Simulation summary

Within HSE, Rh2NiInC (P4/mmm) is found to have a density of states within about 0.4 eV of the Fermi level of 0.348 states/eV per atom.
Within rev-vdW-DF2, Rh2In2Sn(100) surface (P4/mbm) (slab thickness = 10.6 Å) is found to have a density of states within about 0.2 eV of the Fermi level of 0.614 states/eV per atom.
A Hg atom occupying a Cu lattice site in BaCu2O2 (I4_1/amd) (1 out of 12) was studied in AM05 (remark: doubtful: it includes the strain energy of another functional's geometry), where its substitution energy equals 0.91 eV.
A neutral N vacancy (site 3 of 4) in ZnAl4GeN6 (Cm) (36-atom cell, from the pure elements) was studied in GGA-PBEsol, where its formation energy equals 3.91 eV.